ordered Cs0.125K0.875Si (space group Pa-3, #205) was studied in derived from HSE06, and from the study of doping limits (r²SCAN+rVV10, against HSE06's band edges), where its span between the two doping limits equals 0.50 eV.
KS14TaW6 (space group P-6, #174) was studied in derived from HSE06, and from the study of doping limits (r²SCAN+rVV10, against HSE06's band edges), where its span between the two doping limits equals 0.01 eV.
Within derived from HSE06, and from the study of doping limits (r²SCAN+rVV10, against HSE06's band edges), Cd2Se3Zn (space group Imm2, #44) is found to have a span between the two doping limits of 2.63 eV.
Within derived from HSE06, and from the study of doping limits (r²SCAN+rVV10, against HSE06's band edges), ordered MgIn0.2Al1.8Te4 (space group I-4, #82) is found to have a span between the two doping limits of 0.91 eV.
Zn3Al6SiP4Se8 (space group P2) was studied in derived from HSE06, and from the study of doping limits (r²SCAN, against HSE06's band edges), where its span between the two doping limits equals 0.56 eV.
Si30BC28N (space group P3) was studied in derived from HSE06, and from the study of doping limits (r²SCAN, against HSE06's band edges), where its span between the two doping limits equals 0.01 eV.
Within derived from HSE06, and from the study of doping limits (r²SCAN, against HSE06's band edges), LiCuZn4Al2O8 (space group Pm) is found to have a span between the two doping limits of 0.01 eV.
Within derived from HSE06, and from the study of doping limits (r²SCAN, against HSE06's band edges), orthorhombic cadmium diphosphide is found to have a span between the two doping limits of 2.50 eV.
Within derived from HSE06, and from the study of doping limits (r²SCAN+rVV10, against HSE06's band edges), sodium metaantimonite (space group C2/c, #15) is found to have a span between the two doping limits of 1.43 eV.
Within derived from HSE06, and from the study of doping limits (r²SCAN+rVV10, against HSE06's band edges), zinc aluminum telluride (space group I-4, #82) is found to have a span between the two doping limits of 1.37 eV.
Within derived from HSE06, and from the study of doping limits (r²SCAN, against HSE06's band edges), Mg3Si2Te6 (space group P-31c, #163) is found to have a span between the two doping limits of 0.75 eV.
Br3CdIn (space group Pnma, #62) was studied in derived from HSE06, and from the study of doping limits (r²SCAN+rVV10, against HSE06's band edges), where its span between the two doping limits equals 0.80 eV.